At the r2SCAN level, ZrTaRu2 [P4/mmm] shows a reflectivity for light of wavelength 450 nm of 53 %, a reflectivity for light of wavelength 550 nm of 51 %, a reflectivity for light of wavelength 633 nm of 48 % and a reflectivity for light of wavelength 650 nm of 47 %.
At the r2SCAN level, SrIn2GeSi [P3m1] shows a reflectivity for light of wavelength 450 nm of 59 %, a reflectivity for light of wavelength 550 nm of 50 %, a reflectivity for light of wavelength 633 nm of 49 % and a reflectivity for light of wavelength 650 nm of 50 %.
According to r2SCAN, La3Mg3PdIn2 [P-62m] has a reflectivity for light of wavelength 450 nm of 54 %, a reflectivity for light of wavelength 550 nm of 58 %, a reflectivity for light of wavelength 633 nm of 59 % and a reflectivity for light of wavelength 650 nm of 57 %.
At the r2SCAN level, BaIn6Sn [P4/mmm] shows a reflectivity for light of wavelength 450 nm of 70 %, a reflectivity for light of wavelength 550 nm of 66 %, a reflectivity for light of wavelength 633 nm of 65 % and a reflectivity for light of wavelength 650 nm of 65 %.
At the r2SCAN level, Ca2Pd5Sb2 [P4/mmm] shows a reflectivity for light of wavelength 450 nm of 48 %, a reflectivity for light of wavelength 550 nm of 55 %, a reflectivity for light of wavelength 633 nm of 53 % and a reflectivity for light of wavelength 650 nm of 53 %.
According to r2SCAN, MgZrPd [P-62m] has a reflectivity for light of wavelength 450 nm of 52 %, a reflectivity for light of wavelength 550 nm of 58 %, a reflectivity for light of wavelength 633 nm of 67 % and a reflectivity for light of wavelength 650 nm of 67 %.
At the r2SCAN level, Ta3NbC [C2/m] shows a reflectivity for light of wavelength 450 nm of 52 %, a reflectivity for light of wavelength 550 nm of 54 %, a reflectivity for light of wavelength 633 nm of 57 % and a reflectivity for light of wavelength 650 nm of 57 %.
At the r²SCAN+rVV10 level, Cs2OsP2 [Ibam] shows a reflectivity for light of wavelength 450 nm of 28 %, a reflectivity for light of wavelength 550 nm of 25 %, a reflectivity for light of wavelength 633 nm of 21 % and a reflectivity for light of wavelength 650 nm of 20 %.
According to r2SCAN, Pt2GaGe [P21/m] has a reflectivity for light of wavelength 450 nm of 54 %, a reflectivity for light of wavelength 550 nm of 52 %, a reflectivity for light of wavelength 633 nm of 51 % and a reflectivity for light of wavelength 650 nm of 51 %.
According to r2SCAN, Sr2PtCu3Ga4 [P-4m2] has a reflectivity for light of wavelength 450 nm of 63 %, a reflectivity for light of wavelength 550 nm of 70 %, a reflectivity for light of wavelength 633 nm of 74 % and a reflectivity for light of wavelength 650 nm of 74 %.
According to r2SCAN, ScFeGa [Imma] has a reflectivity for light of wavelength 450 nm of 44 %, a reflectivity for light of wavelength 550 nm of 50 %, a reflectivity for light of wavelength 633 nm of 54 % and a reflectivity for light of wavelength 650 nm of 54 %.
At the r2SCAN level, Y2ZnIn [Fm-3m] shows a reflectivity for light of wavelength 450 nm of 56 %, a reflectivity for light of wavelength 550 nm of 54 %, a reflectivity for light of wavelength 633 nm of 55 % and a reflectivity for light of wavelength 650 nm of 55 %.
At the r2SCAN level, MgTi2Ga2 [P4/mbm] shows a reflectivity for light of wavelength 450 nm of 46 %, a reflectivity for light of wavelength 550 nm of 52 %, a reflectivity for light of wavelength 633 nm of 52 % and a reflectivity for light of wavelength 650 nm of 54 %.
According to r2SCAN, Sr3In2Si2 [Immm] has a reflectivity for light of wavelength 450 nm of 45 %, a reflectivity for light of wavelength 550 nm of 43 %, a reflectivity for light of wavelength 633 nm of 40 % and a reflectivity for light of wavelength 650 nm of 40 %.
According to r2SCAN, Al3TiN4 [Pm-3m] has a reflectivity for light of wavelength 450 nm of 12 %, a reflectivity for light of wavelength 550 nm of 4 %, a reflectivity for light of wavelength 633 nm of 2 % and a reflectivity for light of wavelength 650 nm of 9 %.
At the r2SCAN level, TaPd2Pt5 [I4/mmm] shows a reflectivity for light of wavelength 450 nm of 59 %, a reflectivity for light of wavelength 550 nm of 61 %, a reflectivity for light of wavelength 633 nm of 65 % and a reflectivity for light of wavelength 650 nm of 67 %.